DFT results

Calculations on a Br atom (bonded to Hf of the surface) of reacted HBr (split into Br (on Hf) and H (on O)) on pristine surface of amorphous HfO2 (0.84 nm⁻² coverage) with HSE06 ΔSCF on r²SCAN+rVV10 geometries (remark: not checked against measurements; one small patch, and a learned potential made the glass; other products may be lower) yield a Br 3d5/2 binding energy shift relative to Br bonded to H in gas-phase HBr of -3.47 eV.